DFT-r2SCAN run on BaCaZnBi2 in Cmc2_1, #36 finished: orientationally averaged effective hole mass (harmonic average) = 0.196 m₀
AK13 run on Y7InO12 in Pm, #6 (remark: doubtful) finished: orientationally averaged effective hole mass (harmonic average) = 2.618 m₀
DFT-r2SCAN run on barium thiosilicate in P2_1/m, #11 (remark: doubtful) finished: orientationally averaged effective hole mass (harmonic average) = 0.792 m₀
DFT-r2SCAN run on Ba3In4O9 in R3, #146 (remark: doubtful) finished: orientationally averaged effective hole mass (harmonic average) = 1.655 m₀
DFT-r2SCAN run on cesium dichlorobromide in R-3m, #166 finished: orientationally averaged effective hole mass (harmonic average) = 2.274 m₀, Hill shear modulus = 6.91 GPa, Hill-averaged Young's modulus = 17.65 GPa, C11 = 23.80 GPa, C12 = 9.38 GPa
AM05 run on HfZr2Ru3Fe3Si3 in Imm2, #44 (remark: doubtful: the gap is so narrow that the bands may be inverted) finished: orientationally averaged effective hole mass (harmonic average) = 0.194 m₀
TASK run on YAgOSe in R-3m, #166 finished: orientationally averaged effective hole mass (harmonic average) = 1.050 m₀
DFT-PBEsol run on LiLa2AgO2Se2 in P-4m2, #115 finished: orientationally averaged effective hole mass (harmonic average) = 0.499 m₀, Hill shear modulus = 37.88 GPa, Hill-averaged Young's modulus = 96.57 GPa, C11 = 145.4 GPa, C12 = 44.97 GPa
HISS run on Al2Si2S5O in Cm finished: orientationally averaged effective hole mass (harmonic average) = 0.585 m₀, Hill shear modulus = 55.39 GPa, Hill-averaged Young's modulus = 138.1 GPa, maximum zone-centre phonon frequency ω_max of the modelled cell = 780.5 1/cm, E_mix (ref. AlSiO3 and AlSiS3, both P-31m) = 78.39 meV atom⁻¹, ν_VRH = 0.246
GLLB-SC run on BeZnGe2As4 in I-4, #82 finished: orientationally averaged effective hole mass (harmonic average) = 0.154 m₀
DFT-PBEsol run on NaAlS2 in P-3m1 (remark: doubtful) finished: orientationally averaged effective hole mass (harmonic average) = 0.760 m₀
DFT-r2SCAN run on Ca3SnS4 in P4/mmm, #123 finished: orientationally averaged effective hole mass (harmonic average) = 0.102 m₀
mBEEF run on LiTaOsPb in F-43m, #216 finished: orientationally averaged effective hole mass (harmonic average) = 0.470 m₀
r²SCAN-L run on NaLi2F3 in I4/mmm, #139 finished: orientationally averaged effective hole mass (harmonic average) = 2.010 m₀
DFT-r2SCAN run on TlNaCdSnS4 in I-4 finished: orientationally averaged effective hole mass (harmonic average) = 1.984 m₀
DFT-PBEsol run on GaAl2As3 in C222, #21 finished: orientationally averaged effective hole mass (harmonic average) = 0.182 m₀, Hill shear modulus = 40.45 GPa, Hill-averaged Young's modulus = 102.0 GPa, ν_VRH = 0.261, theoretical Vickers hardness (Hv, empirical model) = 6.108 GPa
LDA+SOC run on NH4At in Imm2, #44 finished: orientationally averaged effective hole mass (harmonic average) = 0.610 m₀
DFT-PBEsol run on KRbNaInF6 in F-43m (remark: doubtful) finished: orientationally averaged effective hole mass (harmonic average) = 3.393 m₀
vdW-DF3-opt1 run on K3InCl6 in R-3, #148 finished: orientationally averaged effective hole mass (harmonic average) = 5.135 m₀
DFT (LDA) run on Mg2CdZnTeSe3 in Pmm2, #25 (remark: doubtful) finished: orientationally averaged effective hole mass (harmonic average) = 0.330 m₀
DFT-r2SCAN run on ZnSiN2 in I-42d finished: orientationally averaged effective hole mass (harmonic average) = 1.182 m₀
mTASK run on KBa2PO in P4/mmm, #123 finished: orientationally averaged effective hole mass (harmonic average) = 0.357 m₀
r²SCAN+D3(BJ) run on CaAg2SiSe2S2 in C2, #5 finished: orientationally averaged effective hole mass (harmonic average) = 0.363 m₀, E_mix (ref. CaAg2SiSe4 and CaAg2SiS4, both I222) = 5.337 meV atom⁻¹
r²SCAN+D3(BJ) run on TePBr in P3m1, #156 finished: orientationally averaged effective hole mass (harmonic average) = 0.634 m₀